Calculated properties

With PBE, we obtain for an isolated sheet of Se4 Sn1 V1 (-1% in-plane uniaxial strain perpendicular to the shortest lattice vector) (remark: doubtful) a spin polarisation of the electronic states near the Fermi level of 52.34 % and a highest spin moment of any atom of 0.858 Bohr magnetons.